| formula | symmetry | system | method | result |
|---|---|---|---|---|
| In3Ga4Sb6As | Cm, #8 | - | PET-OMat-S (machine-learned potential) | formation enthalpy -0.13 eV atom⁻¹ |
| PtV2S6 | C2/m, #12 | pressure: 3 GPa | rVV10 | near-Fermi-level density of states (DOS, window half-width ≈ 0.2 eV) 0.195 states/eV per atom |